half-Heusler TaFeSb (F4̄3m) (+1% (001) biaxial strain) was studied in DFT (LDA) (remark: doubtful), where its electron effective mass equals 0.33 m_e. Sc₂YAlO₆ (R3) was studied in DFT-PBEsol, where its electron effective mass equals 1.64 m_e.